LaScO3 in P2/m, no. 10 by GGA-PBE -> average electron effective mass 1.26 m_0
Sn2BiNbO6 in Pmm2 by rVV10 -> average electron effective mass 0.60 m_0
Mg3Al2N4 in C2/c, no. 15 by GGA-PBE -> average electron effective mass 0.26 m_0
cubic LaAlO3, +1.6% biaxial strain in the (001) plane by GGA-PBE -> average electron effective mass 0.56 m_0